First-principles data

(100) lacunar spinel AlV4S8 surface (space group F-43m), terminated by 4 S over 2 V; r²SCAN; tensile surface stress averaged over directions: 1.2 N/m
(10-11) BaHf4S8 surface (space group R-3m), terminated by 2 S over 2 Hf and, on the other side, terminated by 2 S over BaHf2; r²SCAN+rVV10; mean surface energy: 0.79 J/m²; mean tensile surface stress averaged over directions: 1.0 N/m
Bi3O2S3 (space group I4/mmm), O-site Cl, under the most favorable growth conditions for the defect; r²SCAN+rVV10 with HSE06 band edges (remark: further charges may be stable); formation energy with Fermi level in mid gap: 1.83 eV
Ca2LaNbO6 (space group Pc), Ca-site Ce, on the 2a site, fractional coordinates 0.23, 0.25, 0.75; r²SCAN with HSE06 band edges (remark: further charges may be stable); transition level above valence band (+2/+1): 3.49 eV; transition level below conduction band (+2/+1): 1.61 eV
AuGa2 (space group Fm-3m), (100) surface, ending in half a plane of Au over 2 Ga; r²SCAN; tensile surface stress averaged over directions: 0.2 N/m
(130) ZrSe3 surface (space group Cmcm), terminated by Se over Se and ZrSe; r²SCAN+rVV10; outer atoms move out from slab middle (Se): 0.02 Å
Cs2Pd(N3)4 (space group P21/c), O on N's site, site 4e at 0.23 0.52 0.08; r²SCAN with HSE06 band edges; transition level above valence band (+1/0): 1.47 eV; transition level below conduction band (+1/0): 1.53 eV; transition level above valence band (0/-1): 1.86 eV; transition level below conduction band (0/-1): 1.14 eV
anti-CdCl2-type Cs2O, Cs-site Tm; DD-RSH-CAM (remark: further charges may be stable; 4f levels left out); transition level above valence band (+2/+1): 1.75 eV; transition level below conduction band (+2/+1): 1.69 eV; transition level above valence band (+1/0): 3.06 eV; transition level below conduction band (+1/0): 0.37 eV
Ag2PbIrBr8 (space group P2/m); r²SCAN+rVV10; net spin moment (with spin-orbit coupling): 0.00 μB per formula unit
SrMg2S3 (space group P-3m1), Ho on Sr's site; r²SCAN with HSE06 band edges (remark: further charges may be stable); emission width at 300 K (hole capture at charge 0): 0.34 eV
Pr4Ga2O9 (space group P21/c), vacancy on the Pr sublattice, 4e position (0.17, 0.62, 0.57), grown under conditions most conducive to this defect; r²SCAN with HSE06 band edges (remark: further charges may be stable); formation energy with Fermi level at valence band top (charge +3): 3.04 eV; formation energy with Fermi level at valence band top (charge +2): 2.77 eV; formation energy with Fermi level at valence band top (charge +1): 3.92 eV; formation energy with Fermi level at valence band top (charge 0): 5.28 eV; formation energy with Fermi level at valence band top (charge -1): 7.05 eV; formation energy with Fermi level at valence band top (charge -2): 9.00 eV
(001) Mo8O23 surface (space group P2/c), terminated by half a plane of O over MoO, half a plane of O and 2 O, from the bulk band edges; r²SCAN+U; ionization energy: 6.94 eV
cubic Y2O3, pair made of Y-site Ge and an O self-interstitial; HSE (remark: Ge_Y–O_i(-1) is lower with its parts further apart); transition level above valence band (+1/-1): 2.08 eV; transition level below conduction band (+1/-1): 3.58 eV; transition level above valence band (-1/-3): 3.97 eV; transition level below conduction band (-1/-3): 1.69 eV
RbGe3As3 (space group Pnma), As-site Te, 4c site (0.12, 0.25, 0.42); r²SCAN+rVV10 with HSE06 band edges (remark: further charges may be stable); zero phonon line (hole capture at charge -1): 0.79 eV; relaxation energy (hole capture at charge -1): 0.41 eV; mean phonon energy (hole capture at charge -1): 11 meV; lower bound on the Huang Rhys factor (hole capture at charge -1): 37.5; classical barrier to nonradiative capture (hole capture at charge -1): 0.09 eV; emission peak if radiative (hole capture at charge -1): 0.38 eV
Na8Ga2O7 (space group P21/c), vacancy on the Na sublattice, 4e site (0.16, 0.5, 0.48); HSE (remark: further charges may be stable); transition level above valence band (0/-1): 0.87 eV; transition level below conduction band (0/-1): 3.11 eV
(110) Nb2BN surface (space group Cmcm), terminated by Nb over N, Nb and B; r²SCAN; outer atoms move out from slab middle (Nb): -0.04 Å
MgCd3Te4 (space group I-42m), vacancy on the Mg sublattice, under the most favorable growth conditions for the defect; r²SCAN+rVV10 with HSE06 band edges (remark: further charges may be stable); formation energy with Fermi level in mid gap: 1.21 eV
(101) PbCl2-type BaBrCl surface (space group Pnma), terminated by Br over Ba, from the bulk band edges; r²SCAN+rVV10; electron affinity: 2.01 eV
Sc3Rh5B2 (space group P4/mbm), (100) surface, ending in Sc over Rh and, on the other side, ending in B over Rh; r²SCAN; mean surface energy: 2.27 J/m²; mean tensile surface stress averaged over directions: 1.3 N/m
(100) Cr5Ge3 surface (space group I4/mcm), terminated by Cr over Ge; r²SCAN; surface energy: 1.19 J/m2
Rb2ZnH4 (space group Pnma), Cu on Zn's site; r²SCAN with HSE06 band edges; unpaired electrons (charge +1): 0.00; unpaired electrons (charge 0): 1; unpaired electrons (charge -1): 0.00
V6MnGa (space group Pm-3), (110) surface, ending in half a plane of V over 2 V and MnGa; r²SCAN; surface energy: 2.72 J/m2
wurtzite GaN (space group P63mc), Si on N's site, in the growth that favours it most; r²SCAN with HSE06 band edges; formation energy with Fermi level in mid gap: 6.15 eV
SrGa2Ge2O8 (space group P21/c), Sr vacancy, in the growth that favours it most; r²SCAN with HSE06 band edges (remark: further charges may be stable); formation energy with Fermi level at valence band top (charge +2): 4.83 eV; formation energy with Fermi level at valence band top (charge +1): 5.52 eV; formation energy with Fermi level at valence band top (charge 0): 6.35 eV; formation energy with Fermi level at valence band top (charge -1): 6.79 eV; formation energy with Fermi level at valence band top (charge -2): 9.08 eV